Calculations on ordered ZnS0.5Te0.5 (R3m) with PET-OMAD-S (machine-learned potential) yield a Hill-averaged shear modulus GH of 25.74 GPa, an aggregate Young's modulus Y (VRH) of 67.30 GPa, an elastic stiffness c11 of 99.78 GPa, an elastic stiffness c12 of 37.95 GPa, an elastic stiffness c13 of 34.80 GPa and an elastic stiffness c33 of 108.8 GPa.